First-principles data

* a-InGaZnO (In:Ga:Zn = 2:1:2), Zn atom (bonded to 4 O at 1.94 to 2.11 Å), pristine, quenched model 3: LAK on r²SCAN geometries (remark: such values missed their lab check; a learned potential made the glass) ⁶⁷Zn quadrupole coupling C_Q (eQV_zz/h) -23.0 MHz
* interstitial oxygen in a stack of amorphous Al2O3 sandwiched between Ru(0001) electrodes, 3.5 Å into the electrode, measured from interface 1, 10.5×10¹³/cm²: DFT (r2SCAN) (remark: one site in one model; not checked against measurements) E^f at EF of the metal electrode, vs. O2 molecules 0.94 eV
* amorphous InGaZnO4 generated with a cooling rate of 270 K/ps, In atom (bonded to 6 O at 2.09 to 2.59 Å), pristine, quenched model 2: DFT (r2SCAN) (remark: such values missed their lab check, which had only other elements; a learned potential made the glass; the sign means little, as η is near 1) ¹¹⁵In quadrupolar coupling constant C_Q -239 MHz, EFG asymmetry parameter η 0.94
* initially bare InP(110), after adsorbing 10.9 F per nm², reaction HF(g) → F(surface) + 1/2 H2(g), 1.47 nm² cell: rev-vdW-DF2//r²SCAN+rVV10 (remark: r2SCAN+rVV10 missed its lab check on metals; a rebuilt layer, which a real surface needn't reach) mean reaction energy between zero coverage and this coverage -0.58 eV
* amorphous SiO2 with 4.1 OH per nm², reaction O-H* + Ru(PhEt)(Et-chd) → O-Ru(PhEt)(Et-chd·H)* (Ru(PhEt)(Et-chd) = (1-ethyl-1,4-cyclohexadiene)(ethylbenzene)ruthenium) at a full inhibitor layer of trimethoxy(propyl)silane (bound by Si(nPr)(OMe)3 + H* → SiC5H13O2* + CH4O; 2.8 per nm²), 1.45 nm² cell: r²SCAN+rVV10 (remark: not checked against measurements; a structure isn't fully relaxed; from a constrained structure, not a true saddle; one patch of a glass that a learned potential made; the slab has a lower form) ETS − E(separated reactants) 5.41 eV, ETS(inhibited) − ETS(uninhibited), each at its best site 6.21 eV
* interstitial Cu in amorphous W50Si20N30, seeded in the largest open-volume sites and relaxed, site-averaged: DFT (r2SCAN) (remark: this method missed its lab check; a learned potential made the glass; the glass settled further at some sites; other atoms move most in some hops; single hops understate the barrier to diffusion) minimum single-hop barrier 1.03 eV, formation energy of the saddle-point configuration of the lowest-barrier hop, with μ_Cu = E(bulk Cu) 1.72 eV
* Ru single atom + 2 V_S2 (adjacent columns) in free-standing 1H-WS2 monolayer: RPBE on r²SCAN+rVV10 geometries (remark: not checked against measurements; assumes that the spin changes freely; leaving the opening costs more) Eb for penetration through the sheet, from the landing site 2.13 eV
* β-Si3N4(0001) carrying OH at 6.0 per nm² and NH at 6.0 per nm², with 6.0 OH per nm² converted to F, lateral cell area of 1.50 nm²: r²SCAN+rVV10 (remark: from a provisional projection; the starting surface has a lower form) back-bond strength as mean ICOHP before modification, Si–N bonds that stay intact at surface Si bonding to 1 added F -8.18 eV, final-state average ICOHP of the unbroken back bonds to N of surface Si atoms having 1 added F neighbors -8.37 eV
* (0001) surface of fluorinated α-Al2O3, 10.2 F atoms/nm², ligand transfer F* + AlCl(CH3)2 → CH3* + AlFCl(CH3), which hands CH3 to a top Al atom (originally bonded to 2 O and 2 F), lateral cell area of 1.37 nm²: rev-vdW-DF2//r²SCAN+rVV10 (remark: r2SCAN+rVV10 missed its lab check on barriers; a higher saddle may lie on the way; the starting site has a lower form) Ea from the adsorbed state 0.67 eV, transition-state energy vs. reactants at infinite separation -0.77 eV, barrier for the reverse step, starting from the adsorbed products 0.42 eV, maximum energy climb along the path through desorption, from any state to a later one 1.12 eV
* decomposition of adsorbed Al(acac)Cl into adsorbed AlCl and adsorbed acetylacetonate on IrAl(110) with Al/Ir termination, acac: acetylacetonate: RPBE//rev-vdW-DF2 (remark: this method puts whole depositions too far uphill) surface reaction energy ΔE, each adsorbate in its own cell 0.65 eV
* amorphous HfO2 with 6.7 OH per nm², reaction O-H* + HfI4 → O-HfI3* + HI at a full inhibitor layer of (dimethylamino)trimethylsilane (bound by SiMe3(NMe2) + H* → SiC3H9* + C2H7N; 2.5 per nm²), 1.19 nm² cell, gas at 10 Pa: transition-state theory on HSE06-D3(BJ)//r²SCAN+rVV10 (remark: not checked against measurements; one patch of a glass that a learned potential made; with estimated vibrations) base-10 logarithm of the per-site net rate in s⁻¹ at 150 °C, assuming no competing reactions -3.9, base-10 logarithm of the per-site net rate in s⁻¹ at 250 °C, assuming no competing reactions -0.9, base-10 logarithm of the per-site net rate in s⁻¹ at 350 °C, assuming no competing reactions -0.7
* a-InGaZnO (In:Ga:Zn = 1:3:2), O atom (bonded to 1 In, 1 Ga and 1 Zn; 2.52 Å from the defect) at an O vacancy holding one H (charge -1; as H on metal; the missing O was bonded to 1 In, 1 Ga and 2 Zn; nearest metals Ga at 1.5 Å, Zn at 1.9 Å, Zn at 2.6 Å, In at 2.7 Å and Ga at 3.6 Å): DFT (r2SCAN) (remark: such values missed their lab check; a learned potential made the glass; it may ionize in a larger cell; metals trap two of the electrons, and in HSE06 such forms are almost never as stable as charge +1) oxygen-17 quadrupolar coupling C_Q 5.47 MHz, EFG asymmetry parameter η 0.27
* cubic silicon [Fd-3m], Si primary knock-on atom (PKA), PKA coordinated by 4 Si, 144-atom supercell, 0 K, recoil direction [-0.6 1 -0.49], 18° from the direction to a bonded neighbor, impact parameter 0.7 Å with the Si atom 2.2 Å ahead, single trajectory, PKA energy 14.3 eV: r²SCAN molecular dynamics (remark: from the last frame, without relaxing) number of surviving Si vacancies 1, number of surviving interstitials, off-site atoms and antisites 2, number of same-species replacements 0.00, final PKA displacement 1.2 Å
* S–W pair (neutral atoms, isolated), lowest electronic state found, head-on collision, vs. center-of-mass energy: scalar-relativistic ωB97M-V (remark: not checked against measurements; lacks spin-orbit coupling, which matters here) distance of closest approach at 1 eV 1.638 Å, distance of closest approach at 3 eV 1.590 Å, distance of closest approach at 10 eV 1.475 Å, distance of closest approach at 30 eV 1.300 Å, distance of closest approach at 100 eV 1.048 Å, distance of closest approach at 300 eV 0.816 Å
* amorphous-phase Ga2O3, O atom (neighbours Ga at 1.90 Å (which has 4 O), Ga at 1.93 Å (5 O), Ga at 1.93 Å (4 O)), defect-free quenched configuration #2, spectral broadening 1 eV, measured ZnO peak used as the energy calibration standard: r²SCAN with half a core hole (remark: such values missed their lab check; a learned potential made the glass) onset energy of the oxygen K-edge NEXAFS spectrum at the 0.25 Mb level 532.87 eV, E_centroid (O K-edge XAS, 528–548 eV) 538.86 eV, O K-edge NEXAFS peak position (1st of 4) 534.6 eV, O K-edge absorption peak energy (2nd of 4 peaks) 536.8 eV, oxygen K-edge NEXAFS peak position (3rd peak out of 4) 539.3 eV, O K-edge XAS peak position (4th of 4 peaks) 546.1 eV
* 4H-silicon carbide, substitutional P impurity at the C site neighboring a H interstitial, 4H polytype, charge +1, spin 1/2, on the hexagonal site of C, about Cs symmetry, nucleus: Si with 3 C at 1.85 to 1.86 Å and 1 P at 2.18 Å, 3.88 Å from the atom with the most spin: r²SCAN on HSE06 geometries (remark: this charge is never the stable one) integrated spin magnetization in the atom's Voronoi volume 0.099 electrons
* TiN(111), with a full layer of O in the places of the next N, and H on one O in three versus amorphous HfO2 with 6.7 OH per nm², initial uptake of tetrakis(dimethylamido)hafnium after the inhibitor trimethoxy(propyl)silane (100 Pa; a layer with a one-molecule gap in each cell wherever it stays), precursor at 10 Pa: transition-state theory on r²SCAN+rVV10 (no better than guessing on published processes) (remark: this method missed its lab check on sticking probabilities; first steps on ideal surfaces, not a film's selectivity; one patch of a glass that a learned potential made; the limits are for a further step that takes 1 s or no time; this approach missed its lab check on selectivity; uptake on oxidised TiN may be too high) lower limit of log10 of the uptake rate on oxidized TiN over that on HfO2 at 150 °C 4.1, log10 of the oxidized-TiN/HfO2 uptake rate ratio, upper limit, at 150 °C 11.6
* trigonal Cu2ZrP2 [P-3m1], r²SCAN geometry: LAK + Boltzmann transport with a constant mean free path (remark: not checked against measurements) transverse Lorentz-force magnetoresistance Δρ/ρ (mean over three axes, B × MFP = 100 T nm) 2.6 %, transverse Lorentz-force magnetoresistance Δρ/ρ (mean over three axes, B × MFP = 1000 T nm) 91 %, orbital Δρ/ρ (B ∥ I, three-axis average, Bℓ = 100 T nm) 1.2 %, orbital Δρ/ρ (B ∥ I, three-axis average, Bℓ = 1000 T nm) 30 %
* Ba substitutional at the Mo site of freestanding single-layer 2H-MoS2: r²SCAN+rVV10 (remark: a further charge may be stable) lowest-energy charge state for a mid-gap Fermi level 0.00 e
* O–Ga pair (neutral atoms, isolated), lowest electronic state found, head-on collision, vs. center-of-mass energy: scalar-relativistic r²SCAN (remark: not checked against measurements) distance of closest approach at 1000 eV 0.3937 Å, distance of closest approach at 3000 eV 0.2505 Å
* rutile titanium dioxide [P4_2/mnm], substitutional Al impurity at the Ti site neighboring an O monovacancy, charge 0, spin 1/2, about C1 symmetry, nucleus: O with 3 Ti at 1.86 to 2.00 Å, 2.0 Å from the atom with the most spin: hybrid DFT (HSE06) principal component of A(¹⁷O) with the smallest absolute value -0.14 MHz, ¹⁷O HFC principal value Aii (second largest in magnitude) 10.3 MHz, largest-magnitude principal value of the ¹⁷O hyperfine tensor 14.6 MHz, core-polarization contribution to the ¹⁷O isotropic hyperfine coupling constant -1.97 MHz
* a-InGaZnO (In:Ga:Zn = 1:2:1), O atom (bonded to 1 In and 2 Ga; 3.96 Å from the defect) at interstitial H (charge -1; as a hydroxyl; nearest metals In at 2.5 Å, In at 2.6 Å, In at 2.6 Å, Ga at 2.9 Å and In at 3.0 Å): HSE06 on r²SCAN geometries (remark: such values missed their lab check; a learned potential made the glass; it may ionize in a larger cell; metals trap two of the electrons, and in HSE06 such forms are almost never as stable as charge +1; includes a lasting rearrangement of the glass) oxygen-17 quadrupolar coupling C_Q 4.78 MHz
* cubic copper [Fm-3m], O at a vacancy trap site, O neighboring 4 Cu, incl. vacancy formation, μ_O from H2O with H2 as product: RPBE on rescaled r²SCAN geometries (remark: not checked against measurements) solution energy without ZPE correction 2.99 eV, energy of solution corrected for zero-point vibrations using r2SCAN frequencies 2.75 eV
* hexagonal vanadium disilicide [P6_222], vanadium on the Si site: DFT (r2SCAN) Ω_rel (supercell size: 243 sites) 2.7 Å³, distance from the point-defect atom to the closest vanadium atom 2.50 Å, distance of the V defect atom from the centre of its site 0.16 Å, net atomic charge of the V defect atom from Bader analysis 0.69 e
* reaction tmeda* → CH3N(CH2)CH2CH2N(CH3)CH3* + H* on Si-terminated CoSi2(111), tmeda: tetramethylethylenediamine: r²SCAN+rVV10//rev-vdW-DF2 (remark: not checked against measurements) surface reaction energy ΔE, each adsorbate in its own cell 0.09 eV
* amorphous In-Zn oxide (In:Zn = 1:1), O atom (neighbours Zn at 1.92 Å (which has 4 O), In at 2.15 Å (6 O), In at 2.18 Å (6 O), In at 2.26 Å (6 O)), defect-free, quenched sample 4: r²SCAN ΔSCF (remark: not checked against measurements; a learned potential made the glass) ΔEB(O 1s) with respect to the pristine-film O average -0.34 eV
* w-aluminum nitride, substitutional B impurity at the Al site neighboring a native N interstitial, charge -1, atom: Al with 5 N at 1.85 to 2.16 Å, 2.2 Å from the defect: r²SCAN ΔSCF (remark: such values missed their lab check, which had only other elements) Al 2p core-level shift (CLS) referenced to the ideal bulk crystal -0.62 eV, initial-state contribution to the Al 2p core-level shift relative to the perfect crystal -0.60 eV, core-hole screening component of the aluminum 2p XPS chemical shift vs. the defect-free crystal -0.02 eV
* the reaction CH2C(O)CHCCHC* + O* → CHC(O)CHCCHC* + OH* on Ru(0001): optB88-vdW//rev-vdW-DF2 (remark: the same calculation in rev-vdW-DF2 missed its lab check) E_act vs. separately adsorbed reactants 2.06 eV
* one HCl molecule on free-standing graphene with a ten-atom hole (two fused rings) whose 8 rim atoms each carry one H, at the transition state for passing through: r²SCAN+rVV10 out-of-plane distance of the mass center from the middle plane of the sheet 0.31 Å, COM-to-defect-center distance projected onto the sheet plane 0.11 Å, acute angle between the line from the molecule's Cl to its H and the sheet's normal 62 degrees, Bader net charge Q_mol on the molecule 0.01 e, shortest contact distance d_min from Cl in the molecule to H in the sheet 2.56 Å, shortest distance from the molecule's H to the sheet's H 2.12 Å
* B2 AuZn [Pm-3m]: hybrid DFT (HSE06) (remark: not checked against measurements; the lattice has imaginary phonons at 295 K in one or more functionals) specific Sharvin conductance, (001) plane 0.904 ×10¹⁵ S/m², specific Sharvin conductance, (110) plane 0.888 ×10¹⁵ S/m², specific Sharvin conductance, (111) plane 0.928 ×10¹⁵ S/m², orientation-averaged ballistic conductance per unit area 0.902 ×10¹⁵ S/m²
* the reaction Sc(C2H5)Br2* → ScBr2* + C2H5* on Al/Sc-terminated Al3Sc(111): rev-vdW-DF2 Sc-C separation at the saddle point for the dissociating bond 3.03 Å, ν_imag of the transition state (magnitude, slab frozen) 102 cm⁻¹, q_ads(TS), net Bader charge -0.63 e, ZPE(TS) − ZPE(reactant state) -0.02 eV
* Zr-O bond-breaking reaction in wet etching of Zr silicate by aqueous H3PO4 (cluster model Zr(OH)3-OSi(OH)3), 3 additional explicit H₂O, etchant at 1 mol L⁻¹, path starting with binding of the new group at the metal center: r²SCAN-D4/SMD//B3LYP-D4 (remark: this method missed its lab check; includes the metal's uptake of water; the metal may hold too few waters; forms with a further bridge, which can be much lower, were left out) Gibbs free energy of association of the separated reactants into the reactant complex at 25 °C -68.7 kJ/mol, first transition-state free energy referenced to the reactants at infinite separation (zirconium–oxygen bond formation, 25 °C) -33.9 kJ/mol, Gibbs free energy of the first intermediate (bond intact, new non-water ligand on the metal) relative to the separated reactants at 25 °C -86.1 kJ/mol, ΔG(IM2) relative to isolated reactants (bond unbroken, new metal-bound group other than H₂O, T = 25 °C) -52.8 kJ/mol, G(TS3, Zr-O breaking) − ΣG(isolated reactants) at 25 °C -38.5 kJ/mol, G_rel of the product complex (25 °C, reference: infinitely separated reactants) -55.1 kJ/mol